amorphous In-Ga-Zn oxide (In:Ga:Zn = 1:4:1), Ga atom (bonded to 5 O at 1.84 to 2.03 Å), defect-free, quenched sample 4 | r2SCAN (remark: such values missed their lab check; a learned potential made the glass) | ⁷¹Ga quadrupole coupling C_Q (eQV_zz/h) -8.2 MHz | electric field gradient asymmetry parameter 0.24